According to r2SCAN+SOC, cubic AgSn₂ (Fm3̄m, No. 225) (-1.6% biaxial strain in the (111) plane) (remark: doubtful) has an average vF of 10.77 10⁵ m/s and an E_strain of -3.384 meV atom⁻¹.
According to GGA-PBEsol, monoclinic Sc₂CuAl₃ (Cm, No. 8) (remark: without LO-TO splitting) has a highest-frequency Γ mode without LO–TO splitting of 384 cm-1.